{"formula": "DyZr2N3", "sg": "P-3m1", "xc": "HSE06", "calculated bandgap [eV]": 0.00}
{"formula": "Zr₃SiC", "sg": "Pm3̄m", "xc": "LDA", "V/N [A^3/atom]": 17.2}
{"formula": "BaAu2Sb2", "sg": "P21/m", "xc": "TM", "ΔE_f [eV atom⁻¹]": -0.61}
{"formula": "InAl₃ZnCdO₈", "sg": "Cm", "xc": "HSE06", "avg. distance from In to its 4 NNs [Å]": 2.116, "avg. distance from Al to its 4 NNs [Å]": 1.887}